DFT results

Within detailed balance with unit sticking on optB88-vdW//rev-vdW-DF2, AlCl2I adsorbed on Al/Cu-terminated θ-CuAl2(101) (remark: the same calculation in rev-vdW-DF2 missed its lab check on binding energies) is found to have a log₁₀ of the desorption rate coefficient in s⁻¹ at 200 °C of -0.9, a log₁₀ of the desorption rate coefficient in s⁻¹ at 300 °C of 2.1 and a log₁₀ of the desorption rate coefficient in s⁻¹ at 400 °C of 4.2.

CH3CHOH adsorbed on Rh(111) precovered with hexafluoroacetylacetonate at 1.3 per nm² (1.57 nm² cell, hfac: hexafluoroacetylacetonate) was studied in r2SCAN+rVV10//rev-vdW-DF2 (remark: the same calculation in rev-vdW-DF2 missed its lab check on clean surfaces; the slab's lower magnetic state isn't used), where its reaction energy to form it from the gases CH4, H2O and H2 equals 1.00 eV.

Within PBEsol, the complex formed by carbon on the sulfur site and carbon on the sulfur site in 2H-MoS2 (space group P6_3/mmc) (2H stacking, measured cell parameters, D3h configuration with net charge -2) is found to have a C-C bond distance at the defect site of 1.635 Å.

Within harmonic transition-state theory on rev-vdW-DF2, the surface reaction AlH(CH3)2Cl* → AlH(CH3)Cl* + CH3* on η2 CuAl(001) (Al/Cu termination, b < c < a setting) (remark: this method missed its lab check on barriers) is found to have a log₁₀ of the forward rate constant k_f (s⁻¹) at 200 °C of 9.3, a log₁₀ of the forward rate constant k_f (s⁻¹) at 300 °C of 9.6, a log₁₀ of the forward rate constant k_f (s⁻¹) at 400 °C of 9.9 and a log10(k_rev/s⁻¹) at 300 °C, per site at unit coverages of 6.6.